Calculated properties

1. V4Cr3Ru2 (P-3m1): r²SCAN + SOC μ_orb of Ru (spins ∥ c) 0.024 μB, local orbital moment on Ru for spin quantisation along the a axis 0.024 μB
2. tetragonal ZnSiAs2(110) with a cubic SiGe(110) overlayer: r²SCAN+rVV10 (remark: not checked against measurements) valence band lineup (SiGe measured from ZnSiAs2) 0.47 eV, conduction band lineup (SiGe measured from ZnSiAs2) -0.18 eV
3. As1.8Sb0.2Te3 (R-3m), random alloy: HSE06 calculated direct gap Eg^dir 0.66 eV
4. Pbcm CaNb2O4(100) on Amm2 BaTiO3(010): r²SCAN+rVV10 interface separation energy 0.79 J/m^2, interface dipole -0.25 eV
5. W2OF8 (P1): r²SCAN+U+rVV10 absolute local spin moment on W including SOC 0.33 μB
6. MnAu4 (I4/m): r²SCAN absolute value of eQV_zz/h at the gold nucleus 56.7 MHz, highest pure quadrupole resonance frequency of gold 30.0 MHz
7. GeAt4O12 (P-1), Sb at the Ge position, in equilibrium with the competing phases the host would decompose into: r²SCAN with HSE06 band edges (remark: further charges may be stable) formation energy in the +1 charge state with the Fermi level at the valence band maximum -2.21 eV
8. MnNi9Ga2 (P4/mmm): r²SCAN + SOC μ_orb of Mn (spins ∥ c) 0.013 μB, local orbital moment on Mn for spin quantisation along the a axis 0.014 μB
9. KYTe2 (R-3m): r²SCAN + SOC S (undoped, 600 K) 30 μV K⁻¹
10. Pd2PtCu2Au2 (C2/m): r²SCAN electric field gradient (EFG) Vzz at gold nuclei -5.18 ×10²¹ V/m², EFG asymmetry (Au) 0.67
11. Y2Pt5Cu2Au (P4/mbm): r²SCAN electric field gradient (EFG) Vzz at gold nuclei -12.3 ×10²¹ V/m², EFG asymmetry (Au) 0.00, absolute value of eQV_zz/h at the gold nucleus 163 MHz, highest pure quadrupole resonance frequency of gold 81.6 MHz
12. orpiment (As2S3) (P21/c), neutral As vacancy, site 4e at 0.38 0.18 0.01, As-rich: r²SCAN+rVV10 E_form 1.54 eV
13. Ag2AuBi (Cmcm): r²SCAN electric field gradient (EFG) Vzz at gold nuclei -8.77 ×10²¹ V/m², EFG asymmetry (Au) 0.47, absolute value of eQV_zz/h at the gold nucleus 116 MHz, highest pure quadrupole resonance frequency of gold 60.1 MHz
14. Fr4RhO4 (C2/m): r²SCAN + SOC MAE/V 0.59 MJ/m³, MAE 0.84 meV per magnetic atom
15. Y3MnGaS7 (P63): r²SCAN + SOC MAE/V -0.070 MJ/m³, MAE -0.11 meV per magnetic atom
16. ordered Hf0.5Ti0.5O2 (I41/a), Nb at the Ti position: r²SCAN with HSE06 band edges (remark: further charges may be stable) classical barrier height Eb for nonradiative h⁺ capture at q = 0 4.12 eV
17. orthorhombic SrRuO3(010)/orthorhombic CrB(010) interface: r²SCAN+rVV10 interface separation energy 5.71 J/m^2
18. Sm3Rh (Pnma): r²SCAN formation enthalpy -0.49 eV/atom
19. CuAu2Zn (P4/mmm), Mössbauer signal from 197Au nuclei: r²SCAN quadrupole splitting ΔEQ of Au -0.32 mm/s, electric field gradient (EFG) Vzz at gold nuclei -3.03 ×10²¹ V/m², EFG asymmetry (Au) 0.00
20. Ba8Rh2F (C2/m): r²SCAN+rVV10 bare plasma frequency ωpl 1.76 eV, rms Fermi velocity ⟨v_F²⟩^(1/2) 2.79 ×10⁵ m/s, λ × ρ0 47.5 ×10⁻¹⁶ Ω m², minimum plasma frequency 1.04 eV, Drude plasma energy (maximum over directions) 2.30 eV, ρλ along the most favorable axis 28.1 ×10⁻¹⁶ Ω m²
21. Ga7BN8 (Cm), Ga on N's site, site 4b at 0.08 0.28 0.53, in the growth that favours it most: r²SCAN with HSE06 band edges (remark: further charges may be stable) formation energy in the +3 charge state with the Fermi level at the valence band maximum -0.91 eV, formation energy in the +2 charge state with the Fermi level at the valence band maximum 0.43 eV
22. Cu2FeIrO4 (P-3m1): r²SCAN+U electric field gradient (EFG) Vzz at iridium nuclei 5.07 ×10²¹ V/m², EFG asymmetry (Ir) 0.06, absolute value of eQV_zz/h at the iridium nucleus 100 MHz, highest pure quadrupole resonance frequency of iridium 50.0 MHz
23. CaAgAuAl2 (Imm2): r²SCAN electric field gradient (EFG) Vzz at gold nuclei -17.5 ×10²¹ V/m², EFG asymmetry (Au) 0.03, absolute value of eQV_zz/h at the gold nucleus 232 MHz, highest pure quadrupole resonance frequency of gold 116 MHz
24. Pd9PtSb2 (P4/mmm): r²SCAN electric field gradient (EFG) Vzz at platinum nuclei -8.97 ×10²¹ V/m², EFG asymmetry (Pt) 0.00